| Crystal | Symmetry | Case | Method | Remark | Result |
|---|---|---|---|---|---|
| YCd4PO4 | P4/mmm | +2.4% biaxial strain in the (001) plane, other dimensions held | DFT (LDA) | doubtful: the k-mesh, or the interpolation on it, may be too coarse | electronic density of states at the Fermi level N(E_F) 0.015 states/eV per atom |
| aluminum (Al) | Cmcm | - | PW91 | - | electronic density of states at the Fermi level N(E_F) 0.403 states/eV per atom; mean magnitude of the group velocity on the Fermi surface 12.48 10⁵ m/s |
| WNbS₂Te₂ | P3m1 | in the unit cell of WVS₂Te₂ | r2SCAN+rVV10 | - | electronic density of states at the Fermi level N(E_F) 0.873 states/eV per atom |
| La₂NiZnS₆ | R3̄ | under 4 GPa pressure | WC | - | electronic density of states at the Fermi level N(E_F) 0.458 states/eV per atom |
| TiSnSe₄ | P2/m | - | DFT-PBE | - | electronic density of states at the Fermi level N(E_F) 0.319 states/eV per atom |
| AuSi₄ | Ccce | under 2.5 GPa pressure | DFT-PBEsol | - | electronic density of states at the Fermi level N(E_F) 0.403 states/eV per atom |
| NiSi2 | Fm-3m | - | DFT (LDA) | - | electronic density of states at the Fermi level N(E_F) 0.288 states/eV per atom; mean magnitude of the group velocity on the Fermi surface 6.688 10⁵ m/s; Voigt–Reuss–Hill shear modulus 54.84 GPa; isotropic Young's modulus in the Voigt–Reuss–Hill (VRH) scheme 148.3 GPa; stiffness matrix element C11 209.3 GPa; stiffness matrix element C12 145.5 GPa |
| indium bismuthide (InBi) | Pmmn | (001)-plane biaxial strain: -2% | r2SCAN+D4 | - | electronic density of states at the Fermi level N(E_F) 0.403 states/eV per atom |
| FeNbSe₄ | Cm | (100)-plane biaxial strain: -1% | DFT (LDA) | - | electronic density of states at the Fermi level N(E_F) 0.376 states/eV per atom |
| fcc copper | - | - | DFT (LDA) | - | electronic density of states at the Fermi level N(E_F) 0.289 states/eV per atom; mean magnitude of the group velocity on the Fermi surface 11.13 10⁵ m/s |
| TiNbGe₂ | Amm2 | (100)-plane biaxial strain: +0.75% | DFT (LDA) | - | electronic density of states at the Fermi level N(E_F) 0.516 states/eV per atom; mean magnitude of the group velocity on the Fermi surface 5.105 10⁵ m/s |
| TiNbGeSi3 | C2 | +0.5% uniaxial strain along [100] | DFT-PBE | - | electronic density of states at the Fermi level N(E_F) 0.253 states/eV per atom |
| CuFe₇C₂ | P4/mmm | (001)-plane biaxial strain: -0.5% | DFT (LDA) | - | electronic density of states at the Fermi level N(E_F) 0.557 states/eV per atom; spin polarization ratio near the Fermi energy -24.71 %; largest local spin magnetic moment μ_spin 2.942 μ_B; ΔE vs. the undeformed cell 0.948 meV per atom; ⟨σ_∥⟩ (tension positive) -2.901 GPa |
| rock-salt VC | Fm-3m | - | DFT-PBE | - | electronic density of states at the Fermi level N(E_F) 0.568 states/eV per atom; mean magnitude of the group velocity on the Fermi surface 4.658 10⁵ m/s |
| LaYPt4Ga4 | P4mm | at 8 GPa | DFT-r2SCAN | doubtful | electronic density of states at the Fermi level N(E_F) 0.526 states/eV per atom |
| SnReS₃Se | P3m1 | - | MS2 | - | electronic density of states at the Fermi level N(E_F) 0.499 states/eV per atom; spin polarization ratio near the Fermi energy 16.28 %; largest local spin magnetic moment μ_spin 1.009 μ_B |
| BaSrTa2O6 | Amm2 | +0.8% uniaxial strain along [100] | DFT-PBEsol | doubtful | electronic density of states at the Fermi level N(E_F) 0.242 states/eV per atom |
| FeCoNi | I4mm | under 8 GPa pressure | DFT-PBE | - | electronic density of states at the Fermi level N(E_F) 1.227 states/eV per atom; mean magnitude of the group velocity on the Fermi surface 2.477 10⁵ m/s; spin polarization ratio near the Fermi energy -70.08 %; largest local spin magnetic moment μ_spin 2.524 μ_B |
| TiSiTe₂ | Pmm2 | - | DFT-r2SCAN | - | electronic density of states at the Fermi level N(E_F) 0.438 states/eV per atom |
| lanthanum cobaltite (LaCoO₃) | Imma | FM ordering | rSCAN | - | electronic density of states at the Fermi level N(E_F) 0.614 states/eV per atom; spin polarization ratio near the Fermi energy -63.04 %; largest local spin magnetic moment μ_spin 1.620 μ_B |
| marcasite-type cobalt ditelluride | - | - | rev-vdW-DF2 | - | electronic density of states at the Fermi level N(E_F) 0.998 states/eV per atom |
| Sr2IrNiO6 | I4/m | - | optB88-vdW | - | electronic density of states at the Fermi level N(E_F) 0.235 states/eV per atom; spin polarization ratio near the Fermi energy 33.55 %; largest local spin magnetic moment μ_spin 1.639 μ_B |
| LiGa₂ | P6/mmm | - | DFT-PBEsol | - | electronic density of states at the Fermi level N(E_F) 0.339 states/eV per atom; Voigt–Reuss–Hill shear modulus 18.44 GPa; isotropic Young's modulus in the Voigt–Reuss–Hill (VRH) scheme 49.51 GPa; stiffness matrix element C11 98.72 GPa; stiffness matrix element C12 43.34 GPa; stiffness matrix element C13 32.62 GPa |
| CoPt₂Si₆ | Immm | - | DFT-PBEsol | - | electronic density of states at the Fermi level N(E_F) 0.155 states/eV per atom |
| 1T-titanium ditelluride | P3̄m1 | - | rVV10 | - | electronic density of states at the Fermi level N(E_F) 0.514 states/eV per atom; mean magnitude of the group velocity on the Fermi surface 3.692 10⁵ m/s |
| alpha-tantalum hemicarbide | P3̄m1 | (0001)-plane biaxial strain: -1.2% | DFT-r2SCAN | - | electronic density of states at the Fermi level N(E_F) 0.236 states/eV per atom |
| CoNiSi₄ | R3̄m | - | DFT-r2SCAN | - | electronic density of states at the Fermi level N(E_F) 0.181 states/eV per atom |
| Si₂GeC | P6₃mc | (0001)-plane biaxial strain: +4.5% | r2SCAN+SOC | - | electronic density of states at the Fermi level N(E_F) 0.107 states/eV per atom |
| MgFeTe₂ | P4̄m2 | - | DFT-PBE | not the ground state | electronic density of states at the Fermi level N(E_F) 1.030 states/eV per atom; mean magnitude of the group velocity on the Fermi surface 0.675 10⁵ m/s; spin polarization ratio near the Fermi energy -88.79 %; largest local spin magnetic moment μ_spin 3.098 μ_B |
| NiAg | R3̄m | +3% (112̄0) biaxial strain, out-of-plane dimension fixed | DFT-PBEsol | - | electronic density of states at the Fermi level N(E_F) 1.099 states/eV per atom; mean magnitude of the group velocity on the Fermi surface 3.164 10⁵ m/s |
| PbSn₉ | C2 | under 4 GPa pressure | DFT-PBEsol | - | electronic density of states at the Fermi level N(E_F) 0.415 states/eV per atom |
| silver indium sulfide (AgInS₂) | P3m1 | - | DFT-PBEsol | - | electronic density of states at the Fermi level N(E_F) 0.211 states/eV per atom; mean magnitude of the group velocity on the Fermi surface 2.188 10⁵ m/s |